DFT results

[harmonic transition-state theory on optB88-vdW//rev-vdW-DF2] surface reaction CHCCHCHCC_ads → CCCHCHCC_ads + H_ads on single-crystal Mo(111) (remark: the same calculation in rev-vdW-DF2 missed its lab check on barriers): 200 °C forward rate constant, log10(k/s⁻¹) = 8.1, 300 °C forward rate constant, log10(k/s⁻¹) = 9.0, 400 °C forward rate constant, log10(k/s⁻¹) = 9.6, log10 of the backward rate constant in site⁻¹ s⁻¹ at 300 °C and unit coverages = 5.9
[harmonic transition-state theory on r²SCAN+rVV10//rev-vdW-DF2] reaction cyclo[C(CH2CH3)CH(O)CHCHCHCH]* → PhEt* + O* on Ru(10-11), PhEt: ethylbenzene (remark: the same calculation in rev-vdW-DF2 missed its lab check on barriers): 200 °C forward rate constant, log10(k/s⁻¹) = 6.8, 300 °C forward rate constant, log10(k/s⁻¹) = 7.9, 400 °C forward rate constant, log10(k/s⁻¹) = 8.7, log10 of the backward rate constant in site⁻¹ s⁻¹ at 300 °C and unit coverages = -4.3
[harmonic transition-state theory on optB88-vdW//rev-vdW-DF2] the reaction CH2OH* → CH2* + OH* on Pt(111) (remark: the same calculation in rev-vdW-DF2 missed its lab check on barriers): 200 °C forward rate constant, log10(k/s⁻¹) = -0.4, 300 °C forward rate constant, log10(k/s⁻¹) = 2.0, 400 °C forward rate constant, log10(k/s⁻¹) = 3.8, log10 of the backward rate constant in site⁻¹ s⁻¹ at 300 °C and unit coverages = 8.0
[harmonic transition-state theory on r²SCAN+rVV10//rev-vdW-DF2] CH2C(O)CHC(C)O* + O* -> CHC(O)CHC(C)O* + OH* on Rh (211) (remark: the same calculation in rev-vdW-DF2 missed its lab check on barriers; the slab's lower magnetic state isn't used): log10 of the site-normalized forward rate constant in s⁻¹ at unit coverages, 200 °C = -4.3, log10 of the site-normalized forward rate constant in s⁻¹ at unit coverages, 300 °C = -1.2, log10 of the site-normalized forward rate constant in s⁻¹ at unit coverages, 400 °C = 0.9, log10 of the backward rate constant in site⁻¹ s⁻¹ at 300 °C and unit coverages = -1.9
[harmonic transition-state theory on optB88-vdW//rev-vdW-DF2] ring-opening step cyclo[CHCHCHCHCHCHCHCH]* → CHCHCHCHCHCHCHCH* on the Cu(111) surface (remark: the same calculation in rev-vdW-DF2 missed its lab check on barriers; only an estimate, as no saddle converged): 200 °C forward rate constant, log10(k/s⁻¹) = -8.4, 300 °C forward rate constant, log10(k/s⁻¹) = -4.6, 400 °C forward rate constant, log10(k/s⁻¹) = -2.0, log10 k_r (s⁻¹) for the reverse reaction at 300 °C = 5.4, log10 of the reactive sticking probability at 300 °C = -7.5
[harmonic transition-state theory on rev-vdW-DF2] dissociation of adsorbed CH3CH(CH3)NH2 into adsorbed CH3CH(CH3)NH and H on the Al/Ni-terminated NiAl(110) surface (remark: this method missed its lab check on barriers): 200 °C forward rate constant, log10(k/s⁻¹) = 3.9, 300 °C forward rate constant, log10(k/s⁻¹) = 5.5, 400 °C forward rate constant, log10(k/s⁻¹) = 6.6, log10 of the backward rate constant in site⁻¹ s⁻¹ at 300 °C and unit coverages = 5.7, log10 of the reactive sticking probability at 300 °C = -2.0
[harmonic transition-state theory on optB88-vdW//rev-vdW-DF2] surface reaction CHCCHCO_ads → CCCHCO_ads + H_ads on single-crystal Co(0001) (remark: the same calculation in rev-vdW-DF2 missed its lab check on barriers): 200 °C forward rate constant, log10(k/s⁻¹) = 3.5, 300 °C forward rate constant, log10(k/s⁻¹) = 5.3, 400 °C forward rate constant, log10(k/s⁻¹) = 6.5, log10 of the backward rate constant in site⁻¹ s⁻¹ at 300 °C and unit coverages = 7.5, log10 of the reactive sticking probability at 300 °C = 0.0
[harmonic transition-state theory on optB88-vdW//rev-vdW-DF2] the reaction CHCHCHCHC(C)O* + O* → CCHCHCHC(C)O* + OH* on Ir(211) (remark: the same calculation in rev-vdW-DF2 missed its lab check on barriers; a much lower path may exist): log10 of the site-normalized forward rate constant in s⁻¹ at unit coverages, 200 °C = -6.8, log10 of the site-normalized forward rate constant in s⁻¹ at unit coverages, 300 °C = -3.4, log10 of the site-normalized forward rate constant in s⁻¹ at unit coverages, 400 °C = -1.0, log10 of the backward rate constant in site⁻¹ s⁻¹ at 300 °C and unit coverages = -1.7
[harmonic transition-state theory on rev-vdW-DF2] cleavage of one Al–Cl bond in adsorbed Al(CH3CH(CH2)CH3)Cl2 to give adsorbed Al(CH3CH(CH2)CH3)Cl and Cl on Al-terminated Al3Ti(110) (remark: this method missed its lab check on barriers): 200 °C forward rate constant, log10(k/s⁻¹) = 10.6, 300 °C forward rate constant, log10(k/s⁻¹) = 11.0, 400 °C forward rate constant, log10(k/s⁻¹) = 11.2, log10 of the backward rate constant in site⁻¹ s⁻¹ at 300 °C and unit coverages = 12.3, log10 of the reactive sticking probability at 300 °C = 0.0
[harmonic transition-state theory on optB88-vdW//rev-vdW-DF2] the reaction CH3C(CH)NCCHN* → CH3C(CH)NC* + HCN* on Co/Si-terminated CoSi(100) (remark: the same calculation in rev-vdW-DF2 missed its lab check on barriers): 200 °C forward rate constant, log10(k/s⁻¹) = 1.4, 300 °C forward rate constant, log10(k/s⁻¹) = 3.5, 400 °C forward rate constant, log10(k/s⁻¹) = 5.1, log10 of the backward rate constant in site⁻¹ s⁻¹ at 300 °C and unit coverages = 3.6
[harmonic transition-state theory on rev-vdW-DF2] decomposition of adsorbed CCCC to adsorbed CCC and adsorbed atomic carbon on Si-terminated NiSi2(111) (remark: this method missed its lab check on barriers; the surface itself rearranges; a much lower path may exist): 200 °C forward rate constant, log10(k/s⁻¹) = -10.2, 300 °C forward rate constant, log10(k/s⁻¹) = -6.0, 400 °C forward rate constant, log10(k/s⁻¹) = -3.1
[harmonic transition-state theory on optB88-vdW//rev-vdW-DF2] conversion of adsorbed Al(CH3)3 and adsorbed IrF6 into adsorbed Al(CH3)3F and adsorbed IrF5 on Al/Ir-terminated IrAl(110) (remark: the same calculation in rev-vdW-DF2 missed its lab check on barriers; a bond is so stretched that an adsorbate may be little more than its pieces; the surface itself rearranges; the barrier may be far too high, as the path may not begin at the reactant's lowest pose; only an estimate, as no saddle converged): log10 of the site-normalized forward rate constant in s⁻¹ at unit coverages, 200 °C = 1.3, log10 of the site-normalized forward rate constant in s⁻¹ at unit coverages, 300 °C = 3.1, log10 of the site-normalized forward rate constant in s⁻¹ at unit coverages, 400 °C = 4.3